DFT results

Compound & Symmetry & Case & Functional & Calculated band gap [eV] \\
\hline
Bi4 Cd1 Ga4 Te1 & R3m, no. 160 & +3% biaxial strain in the (11-20) plane, other dimensions held & HISS+SOC & 0.00 \\
Au1 Ba6 Bi3 Cu2 & Immm, no. 71 & - & HSE06 & 0.44 \\